Task: estimate the HSE12 result for CaCuO2 in Cmmm, #65 (under an applied pressure of 4 GPa) (remark: doubtful).
Answer: calculated band gap 0.22 eV
In experiments on CaCuO2 (P4/mmm) at ambient pressure, the band gap is 1.5 eV.

Q: What does rev-vdW-DF2 give for Bi4O8PbSr in Cm, #8 (keeping the BaSrBi4O8 lattice)?
A: The hole mass (harmonic mean over directions) is 2.799 m_e.

Task: estimate the PBEsol result for In4SSe in Amm2, #38 (biaxially strained by +1.5% in the (001) plane, cell otherwise fixed).
Answer: density of states within about 0.2 eV of the Fermi level 0.253 states/eV per atom, energy relative to the unstrained cell 2.460 meV/atom and mean in-plane stress, positive in tension 1.097 GPa

Q: What does HSE06 give for CdI2-type hafnium disulfide?
A: The calculated smallest direct gap is 2.768 eV.

Q: What does PET-OMat-S (machine-learned potential) give for Ti2V2SiGe in I4mm?
A: The lowest optical phonon at the zone centre (negative if imaginary) is 137.4 cm⁻¹.

Task: estimate the HSE06 result for tetragonal silicon disulfide (under an applied pressure of 1.5 GPa).
Answer: calculated band gap 4.02 eV

Q: What does rVV10 give for HfNbSe2Te2 in Cm, #8?
A: The volume is 26.9 Å³/atom.

Task: estimate the r2SCAN result for CuPdSrZn in R3m, #160.
Answer: density 6.256 g/cm³, mean distance to the nearest neighbour 2.653 Å, lattice constant a 4.329 Å, lattice constant c 15.85 Å and mean distance from the Pd site to its 6 nearest neighbours 2.580 Å

Q: What does r2SCAN give for chalcopyrite-type zinc tin phosphide (under biaxial strain of +1% in the (110) plane)?
A: The energy relative to the unstrained cell is 2.156 meV/atom and the mean in-plane stress, positive in tension is 1.570 GPa.

Task: estimate the PBE0@PBE result for K3Ag3As2 in R-3m.
Answer: calculated band gap 2.45 eV

Q: What does LDA (VWN) give for Zn2InSb2 in I4/mmm (+1.2% biaxial strain in the (110) plane)?
A: The calculated band gap is 0.00 eV.

Q: What does r2SCAN-L give for MnNb4Ru in Pmma, #51 (remark: doubtful: it includes the strain energy of another functional's geometry)?
A: The energy of formation is -0.13 eV/atom.